Compound  Symmetry  Functional  Result
rhombohedral NpRb₃S₈Tb₃  R3̄m, no. 166  r²SCAN+rVV10  shortest Np–S distance 2.71 angstrom; shortest Tb–S distance 2.76 angstrom; shortest Rb–S distance 3.32 angstrom
rhombohedral Mg₃Y₂Zn₃  R3m, no. 160  r2SCAN meta-GGA  position of the reflectivity dip 630 nm; dip reflectance 45 %
cubic GeSi₆₄  P4̄3m, no. 215  r2SCAN meta-GGA  average volume of germanium atoms by Bader partitioning 16.0 Å3; average volume of silicon atoms by Bader partitioning 20.1 Å3
Sr2AgO2F2  I4/mmm  r2SCAN meta-GGA  incompressibility 91 GPa
Ag3ZnAl2  Pmmn  r2SCAN meta-GGA  CIELAB lightness L* 86; a* (CIELAB colour) -1; CIELAB yellow-blue coordinate b* 0.00; chroma C* 1
rhombohedral F₆Na₂PuRb  R3, no. 146  r2SCAN meta-GGA  electron effective mass for density of states calculations 27 m_0; effective density of states for electrons at T = 300 K 3.5e+21 cm⁻³; energy distance to the next-lowest conduction band with the same spin orientation 0.07 eV; exchange splitting between the conduction band minima of the two spin channels 1.06 eV; mdh* 34 m_0; effective DOS Nv (T = 300 K) 5.1e+21 cm⁻³
cubic Co₂TaTi  Fm3̄m, no. 225  r2SCAN meta-GGA  average volume of titanium atoms by Bader partitioning 9.7 Å3; average volume of tantalum atoms by Bader partitioning 15.4 Å3; average volume of cobalt atoms by Bader partitioning 15.2 Å3
Sr2Pd3In  R-3m  r2SCAN meta-GGA  number of electrons in occupied 4d states per Pd atom 9.5; normalized first moment of the occupied Pd 4d projected density of states about EF -2.92 eV; number of electrons in occupied 5s states per In atom 1.3; normalized first moment of the occupied In 5s projected density of states about EF -6.12 eV; number of electrons in occupied 5p states per In atom 2.7; normalized first moment of the occupied In 5p projected density of states about EF -2.38 eV
hexagonal Cl₃CsSc  P6₃/mmc, no. 194  r²SCAN+rVV10  unscreened Drude plasma energy 2.15 eV; minimum Drude plasma frequency over polarization directions 0.76 eV; energy of the lowest plasmon mode 1.97 eV; interband transition threshold 6.08 eV; width of the transparent region above the plasmon frequency 4.11 eV; solar absorptivity of the opaque material 77 %
monoclinic CuGeLa₃  C2/m, no. 12  r2SCAN meta-GGA  bulk resistivity times mean free path along the axis where the product is largest 44.3 ×10⁻¹⁶ Ω m²; transport spin polarisation 18 %
FeRhAs  P21/m  r2SCAN meta-GGA  plasma frequency ωp 1.60 eV; vF,rms 2.34 ×10⁵ m/s; ρ0λ product 50.2 ×10⁻¹⁶ Ω m²; minimum unscreened plasma frequency 1.45 eV; largest intraband plasma frequency 1.70 eV; ρλ along the most favorable axis 47.6 ×10⁻¹⁶ Ω m²
tetragonal SbTeY  I4/mmm, no. 139  r²SCAN+rVV10  position of the reflectivity dip 590 nm; dip reflectance 32 %